Computed values

fluorinated monoclinic HfO2(-111), with 18.3 F per nm², surface Hf atom (bonded to 5 F and 2 O, and to O of the adsorbate; 1.2 Å below the adsorbate-free surface's top heavy atom) beside adsorbed atomic O, coverage 0.76 per nm²
functional: r2SCAN+rVV10
remark: the surface is metastable, as it has a lower form; a bond of the surface opens
shortest Hf–F bond: 1.87 Å
distance from Hf to its farthest bonded F neighbor: 2.33 Å
shortest Hf–O bond: 2.25 Å
distance from Hf to its farthest bonded O neighbor: 2.33 Å
interatomic distance of the Hf-O bond (substrate to adsorbate): 2.29 Å